With HSE06, we obtain for KFe₂S₂ (I4/mmm) a calculated direct band gap of 1.51 eV.
Calculations on PdAl₃ (P2₁/m) with r2SCAN yield a stiffness coefficient c46 of -3.2 GPa.